Simulation summary

DFT (PBEsol) gives In3P2Sb [P3m1] (ε_biax = -2% in the (0001) plane) a unit-cell parameter a of 4.207 Å, a lattice parameter c of 10.70 Å, a calculated density of 5.348 g/cm3, a mean distance to the closest neighbouring atom of 2.569 Å, a shortest P–neighbor distance in the first coordination shell of 2.524 Å and a distance from phosphorus to the furthest atom in its first coordination sphere of 2.563 Å. PBE+U predicts that EuTiB3 [P21/m] has a unit-cell parameter a of 5.486 Å, a lattice parameter b of 3.143 Å, a lattice parameter c of 7.444 Å and a β angle of the conventional unit cell of 106.4 degrees. DFT (PBE) gives Sr2HfZrO6 [Amm2] (at a pressure of 8 GPa) a unit-cell parameter a of 8.186 Å, a lattice parameter b of 5.788 Å, a lattice parameter c of 5.794 Å, a calculated density of 6.545 g/cm3, a mean distance to the closest neighbouring atom of 2.182 Å and a shortest Zr–neighbor distance in the first coordination shell of 2.030 Å. DFT (PBE) gives Co2InSb [P21] (at a pressure of 4 GPa) a unit-cell parameter a of 4.964 Å, a lattice parameter b of 4.951 Å, a lattice parameter c of 5.011 Å, a calculated density of 9.573 g/cm3, a mean distance to the closest neighbouring atom of 2.539 Å and an average Co-site bond length (first coordination sphere) of 2.790 Å.